First-principles data

formula & symmetry & method & result \\
\hline
MgCd2TeSe2 & C2/m & DFT (r2SCAN) & volumetric mass density 6.168 g cm⁻³; average nearest-neighbor distance ⟨dNN⟩ 2.828 Å; average distance from Te to its 6 nearest neighbors 2.963 Å \\
Al2B2NAs3 & Cm & MACE-MPA-0 (machine-learned potential) & lowest zone-center optical phonon frequency (negative if imaginary) 75.09 cm⁻¹ \\